Computed values

1. amorphous SiO2 with 4.1 OH/nm², tetrakis(dimethylamido)hafnium adsorbed on a full inhibitor layer of 1,2,4-triazole (bound by triazole + OH* → C2H2N3* + H2O; 3.4 per nm²), lateral cell area: 1.45 nm²: r2SCAN+rVV10 (remark: one patch of a glass that a learned potential made; the slab has a lower form) nearest-neighbor distance from the molecule's Hf to inhibitor N 2.48 Å, height of the precursor Hf atom above the topmost heavy atom of the undisturbed layer 0.7 Å, net Bader charge of the adsorbed molecule 0.02 e